First-principles data

When neutral copper on the indium site (Cu_In) in InCu₃Ag (space group #2) (30-atom host supercell, chemical potentials taken from the elemental phases) is calculated with MACE-MPA-0 (machine-learned potential), the E_f is 0.22 eV. We ran PET-OMat-S+D3(BJ) (machine-learned potential) on a neutral P vacancy (3-fold site) in SrP4 (space group P21/c) (30-atom cell, P-rich) and found that its E_f is 1.22 eV. We ran PET-OMat-S (machine-learned potential) on a neutral tin vacancy defect (Vac_Sn) (8-fold site) in Sn₂Au₃Sr (space group #2) (24-atom host supercell, chemical potentials taken from the elemental phases) and found that its E_f is 1.15 eV. When a neutral molybdenum vacancy defect (Va_Mo) (site 3 of 3) in VMo₃Se₈ (space group #25) (24-atom host supercell, chemical potentials taken from the elemental phases) is calculated with MACE-MPA-0 (machine-learned potential) (remark: doubtful: it includes the strain energy of another functional's geometry), the E_f is 3.82 eV. We ran r²SCAN+SOC on a neutral nitrogen vacancy defect (Vac_N) (site 1 of 5) in In₈N₅As₃ (space group #156) (48-atom host supercell, chemical potentials taken from the elemental phases) and found that its E_f is 0.49 eV. We ran HSE on a neutral cobalt vacancy defect (Vac_Co) in CoIr₂Mo (space group #38) (32-atom host supercell, chemical potentials taken from the elemental phases) (remark: doubtful: it includes the strain energy of another functional's geometry) and found that its E_f is 2.19 eV. We ran GGA-PBEsol on a neutral native silver interstitial (Agᵢ) in Cu₂Ag₅ (space group #12) (35-atom supercell, Cu-rich conditions) (remark: doubtful: a label or description may not fit the structure that was computed) and found that its E_f is 2.72 eV. We ran GGA-PBEsol on a neutral arsenic vacancy defect (Vac_As) (site 5 of 5) in Ga₇P₂As₅ (space group #8) (28-atom host supercell, chemical potentials taken from the elemental phases) and found that its E_f is 3.18 eV. We ran rVV10 on neutral sulfur on the platinum site (S_Pt) (site 2 of 4) in ordered PtSSe₀.₇₅Te₀.₂₅ (space group #6) (24-atom host supercell, chemical potentials taken from the elemental phases) and found that its E_f is 1.98 eV. We ran SG4 on neutral lanthanum on the indium site (La_In) in In₂Pd₉La (space group #123) (24-atom host supercell, chemical potentials taken from the elemental phases) (remark: doubtful: it includes the strain energy of another functional's geometry) and found that its E_f is -1.57 eV. When a neutral La vacancy in CaLaSe2 (space group P4/mmm) (32-atom cell, from the pure elements) is calculated with LDA, the E_f is 2.51 eV. We ran GGA-PBEsol on a neutral bromine vacancy defect (Vac_Br) (3-fold site) in ThCs₂Br₅I (space group #107) (36-atom host supercell, chemical potentials taken from the elemental phases) and found that its E_f is 3.94 eV.